Calculated properties

Be4FeGe (F-43m)
functional: PBEsol+DMFT
maximum dynamically screened moment of a d shell in the paramagnetic state: 0.079 μ_B
instantaneous d-shell moment (maximum over sites): 1.583 μ_B
quasiparticle mass renormalisation: 1.073

PdZrF6 (R-3), at 1.5 GPa
functional: PBEsol+DMFT
maximum dynamically screened moment of a d shell in the paramagnetic state: 1.846 μ_B
instantaneous d-shell moment (maximum over sites): 1.885 μ_B

Cu2MnHfS4 (I-42m)
functional: PBEsol+DMFT
maximum dynamically screened moment of a d shell in the paramagnetic state: 4.760 μ_B
instantaneous d-shell moment (maximum over sites): 4.787 μ_B

Sc2MnCdC (P4/mmm)
functional: PBEsol+DMFT
remark: not the ground state
maximum dynamically screened moment of a d shell in the paramagnetic state: 1.191 μ_B
instantaneous d-shell moment (maximum over sites): 2.226 μ_B
quasiparticle mass renormalisation: 1.854

CsCrTe2 (R3m)
functional: PBEsol+DMFT
maximum dynamically screened moment of a d shell in the paramagnetic state: 3.393 μ_B
instantaneous d-shell moment (maximum over sites): 3.589 μ_B

Au2Cu2O3 (I41/amd)
functional: PBEsol+DMFT
maximum dynamically screened moment of a d shell in the paramagnetic state: 0.850 μ_B
instantaneous d-shell moment (maximum over sites): 0.946 μ_B

MnFe2PtCo2 (P4mm)
functional: PBEsol+DMFT
maximum dynamically screened moment of a d shell in the paramagnetic state: 3.495 μ_B
instantaneous d-shell moment (maximum over sites): 3.670 μ_B

RhCo7 (Fm-3m), +3% biaxial strain in the (001) plane
functional: PBEsol+DMFT
maximum dynamically screened moment of a d shell in the paramagnetic state: 0.940 μ_B
instantaneous d-shell moment (maximum over sites): 1.668 μ_B
quasiparticle mass renormalisation: 2.342

Ag2CoGeSe4 (Pmn21)
functional: PBEsol+DMFT
remark: not the ground state
maximum dynamically screened moment of a d shell in the paramagnetic state: 2.761 μ_B
instantaneous d-shell moment (maximum over sites): 2.827 μ_B

TaTiW4 (C2/m), -1.6% [010] uniaxial strain
functional: PBEsol+DMFT
maximum dynamically screened moment of a d shell in the paramagnetic state: 0.091 μ_B
instantaneous d-shell moment (maximum over sites): 1.586 μ_B
quasiparticle mass renormalisation: 1.029

Sc2Ru3Co (R-3m), +2% [0001] uniaxial strain
functional: PBEsol+DMFT
maximum dynamically screened moment of a d shell in the paramagnetic state: 0.330 μ_B
instantaneous d-shell moment (maximum over sites): 1.530 μ_B
quasiparticle mass renormalisation: 1.316

ZrRhGa (P-6m2)
functional: PBEsol+DMFT
maximum dynamically screened moment of a d shell in the paramagnetic state: 0.034 μ_B
instantaneous d-shell moment (maximum over sites): 1.221 μ_B
quasiparticle mass renormalisation: 1.031

Fe3In4 (C2/m), at 8 GPa
functional: PBEsol+DMFT
maximum dynamically screened moment of a d shell in the paramagnetic state: 1.384 μ_B
instantaneous d-shell moment (maximum over sites): 2.126 μ_B
quasiparticle mass renormalisation: 3.368

NiAl2B2 (P4/mbm)
functional: PBEsol+DMFT
maximum dynamically screened moment of a d shell in the paramagnetic state: 0.042 μ_B
instantaneous d-shell moment (maximum over sites): 1.018 μ_B
quasiparticle mass renormalisation: 1.074

Nb2W3Pt (Cmmm)
functional: PBEsol+DMFT
maximum dynamically screened moment of a d shell in the paramagnetic state: 0.069 μ_B
instantaneous d-shell moment (maximum over sites): 1.690 μ_B
quasiparticle mass renormalisation: 1.016

SrRhPdO6 (P312)
functional: PBEsol+DMFT
maximum dynamically screened moment of a d shell in the paramagnetic state: 1.851 μ_B
instantaneous d-shell moment (maximum over sites): 2.285 μ_B

VTaMoIr (F-43m)
functional: PBEsol+DMFT
maximum dynamically screened moment of a d shell in the paramagnetic state: 0.364 μ_B
instantaneous d-shell moment (maximum over sites): 1.893 μ_B
quasiparticle mass renormalisation: 1.212

CsPdO6Br (P312)
functional: PBEsol+DMFT
maximum dynamically screened moment of a d shell in the paramagnetic state: 0.014 μ_B
instantaneous d-shell moment (maximum over sites): 1.120 μ_B

CrN (chromium nitride) (I4/mmm), (110)-plane biaxial strain: +2%, cell clamped out of plane
functional: PBEsol+DMFT
maximum dynamically screened moment of a d shell in the paramagnetic state: 2.813 μ_B
instantaneous d-shell moment (maximum over sites): 3.028 μ_B

ScCoZn (Imma), (100) in-plane biaxial strain of -2%
functional: PBEsol+DMFT
maximum dynamically screened moment of a d shell in the paramagnetic state: 0.198 μ_B
instantaneous d-shell moment (maximum over sites): 1.409 μ_B
quasiparticle mass renormalisation: 1.254

Ni9In2GaN3 (P-3m1)
functional: PBEsol+DMFT
maximum dynamically screened moment of a d shell in the paramagnetic state: 0.046 μ_B
instantaneous d-shell moment (maximum over sites): 1.027 μ_B
quasiparticle mass renormalisation: 1.319

Co4Ni (Immm), (100) in-plane biaxial strain of +0.8%
functional: PBEsol+DMFT
maximum dynamically screened moment of a d shell in the paramagnetic state: 0.941 μ_B
instantaneous d-shell moment (maximum over sites): 1.663 μ_B
quasiparticle mass renormalisation: 2.443

Ti4AlC2O (P-6m2)
functional: PBEsol+DMFT
maximum dynamically screened moment of a d shell in the paramagnetic state: 0.027 μ_B
instantaneous d-shell moment (maximum over sites): 1.560 μ_B
quasiparticle mass renormalisation: 1.143

MnB4 (manganese tetraboride) (Immm), (100) in-plane biaxial strain of -2.4%
functional: PBEsol+DMFT
maximum dynamically screened moment of a d shell in the paramagnetic state: 0.447 μ_B
instantaneous d-shell moment (maximum over sites): 1.780 μ_B
quasiparticle mass renormalisation: 2.014